formula, method, remark, "adatom adsorption energy, E_ads = E(slab+atom) − E(slab) − E(atom) [eV]"
individual copper atom on a bare (0001)-oriented alpha-Al2O3 substrate, r²SCAN+rVV10, this method missed its lab check on metal adatoms, -1.406